open-framework Si (Si24) in Cmcm, +0.5% biaxial strain in the (010) plane by DFT (LDA) → energy relative to the unstrained cell 0.567 meV/atom, mean in-plane stress, positive in tension 0.856 GPa